{"formula": "K2SrThSe4", "sg": "P2/m", "xc": "r²SCAN+rVV10", "nearest-neighbour bond length d(Th–Se) [Å]": 2.89, "nearest-neighbour bond length d(Sr–Se) [Å]": 3.09, "nearest-neighbour bond length d(K–Se) [Å]": 3.24}
{"formula": "HgRuF6", "sg": "P-1", "xc": "r2SCAN meta-GGA", "nearest-neighbour bond length d(Ru–F) [Å]": 1.88, "nearest-neighbour bond length d(Hg–F) [Å]": 2.25}
{"formula": "Nd2ThPN5", "sg": "I4/mcm", "xc": "r2SCAN meta-GGA", "nearest-neighbour bond length d(P–N) [Å]": 1.64, "nearest-neighbour bond length d(Nd–N) [Å]": 2.46, "nearest-neighbour bond length d(Th–N) [Å]": 2.71}
{"formula": "Hf4Ru5Sn", "sg": "P4/mmm", "xc": "r2SCAN meta-GGA", "nearest-neighbour bond length d(Hf–Ru) [Å]": 2.78, "nearest-neighbour bond length d(Ru–Sn) [Å]": 2.78}
{"formula": "C16H12O", "sg": "P-1", "xc": "r²SCAN+rVV10", "nearest-neighbour bond length d(C–H) [Å]": 1.08, "smallest carbon–carbon separation d_min [Å]": 1.34, "nearest-neighbour bond length d(C–O) [Å]": 1.36}
{"formula": "C5H6N4O", "sg": "P2_1", "xc": "r²SCAN+rVV10", "nearest-neighbour bond length d(H–O) [Å]": 1.00, "nearest-neighbour bond length d(H–N) [Å]": 1.01, "nearest-neighbour bond length d(C–H) [Å]": 1.08, "nearest-neighbour bond length d(C–N) [Å]": 1.30}
{"formula": "RaSe2", "sg": "C2/c", "xc": "r²SCAN+rVV10", "smallest selenium–selenium separation d_min [Å]": 2.42, "nearest-neighbour bond length d(Ra–Se) [Å]": 3.35}
{"formula": "SrLaCuGe3", "sg": "Fmmm", "xc": "r2SCAN meta-GGA", "nearest-neighbour bond length d(Cu–Ge) [Å]": 2.35, "nearest-neighbour bond length d(La–Ge) [Å]": 3.29, "nearest-neighbour bond length d(Sr–Ge) [Å]": 3.30}
{"formula": "FeAlF6", "sg": "P-31c", "xc": "r²SCAN+U", "nearest-neighbour bond length d(Al–F) [Å]": 1.81, "nearest-neighbour bond length d(Fe–F) [Å]": 1.94}
{"formula": "CsTlCdSe2", "sg": "C2/m", "xc": "r²SCAN+rVV10", "nearest-neighbour bond length d(Cd–Se) [Å]": 2.66, "nearest-neighbour bond length d(Tl–Se) [Å]": 2.96, "nearest-neighbour bond length d(Cs–Se) [Å]": 3.58}
{"formula": "YNi2Zn9", "sg": "I41/amd", "xc": "r2SCAN meta-GGA", "nearest-neighbour bond length d(Ni–Zn) [Å]": 2.48, "nearest-neighbour bond length d(Y–Zn) [Å]": 3.18}
{"formula": "Au3Zn", "sg": "I41/acd", "xc": "r2SCAN meta-GGA", "nearest-neighbour bond length d(Au–Zn) [Å]": 2.69}
{"formula": "SrAgBi", "sg": "Pnma", "xc": "r²SCAN+rVV10", "nearest-neighbour bond length d(Ag–Bi) [Å]": 2.88, "nearest-neighbour bond length d(Sr–Ag) [Å]": 3.39}
{"formula": "Rb2TlCdBr6", "sg": "P2_1/c", "xc": "r²SCAN+rVV10", "nearest-neighbour bond length d(Cd–Br) [Å]": 2.75, "nearest-neighbour bond length d(Tl–Br) [Å]": 2.92, "nearest-neighbour bond length d(Rb–Br) [Å]": 3.45}
{"formula": "Nb2VIr", "sg": "Ama2", "xc": "r2SCAN meta-GGA", "nearest-neighbour bond length d(Nb–V) [Å]": 2.49, "smallest niobium–niobium separation d_min [Å]": 2.53, "nearest-neighbour bond length d(Nb–Ir) [Å]": 2.78}
{"formula": "Rh2IrGa4", "sg": "Cmmm", "xc": "r2SCAN meta-GGA", "nearest-neighbour bond length d(Rh–Ga) [Å]": 2.56, "nearest-neighbour bond length d(Ir–Ga) [Å]": 2.58}